Calculated properties

Within a search for hops corrected in HSE06 (with a learned potential, which alone relaxed some or all structures), LuAsO4 (I41/a) (ion: H, by: interstitial, directions: 1) is found to have a HSE06 diffusion barrier for interstitial hydrogen along the most favourable path of 0.34 eV.

Within a search for hops corrected in HSE06 (with a learned potential, which alone relaxed some or all structures), Sr3Lu4O9 (R32) is found to have a HSE06 diffusion barrier for interstitial hydrogen along the most favourable path of 0.56 eV.

Within HSE06 (on a learned potential's structures, which DFT didn't relax again where its forces were small, with any size correction from that potential's own relaxations, and in HSE06's lattice), CrVO4-type InPO4 (ion: H, by: interstitial, directions: 1) is found to have a HSE06 diffusion barrier for interstitial hydrogen along the most favourable path of 0.25 eV.

Within a search for hops corrected in HSE06 (with a learned potential, which alone relaxed some or all structures), LaAsO4 (I41/amd) (ion: H, by: interstitial, directions: 1) is found to have a HSE06 diffusion barrier for interstitial hydrogen along the most favourable path of 0.25 eV.

Within a search for hops corrected in HSE06 (with a learned potential, which alone relaxed some or all structures), GaAlSiO5 (Pnma) (ion: H, by: interstitial, directions: 1) is found to have a HSE06 diffusion barrier for interstitial hydrogen along the most favourable path of 0.22 eV.

Within a search for hops corrected in HSE06 (with a learned potential, which alone relaxed some or all structures), FeInV2O8 (Pnnm) is found to have a HSE06 diffusion barrier for interstitial hydrogen along the most favourable path of 0.09 eV.

MgGeO3 (C2/m) (ion: H, by: interstitial, directions: 1) was studied in a search for hops corrected in HSE06 (with a learned potential, which alone relaxed some or all structures), where its HSE06 diffusion barrier for interstitial hydrogen along the most favourable path equals 0.18 eV.

Within HSE06 (on a learned potential's structures, which DFT didn't relax again where its forces were small, with any size correction from that potential's own relaxations, and in HSE06's lattice), Ba5MgSc2Mo2O15 (P6_3/mmc) is found to have a HSE06 diffusion barrier for interstitial hydrogen along the most favourable path of 1.12 eV.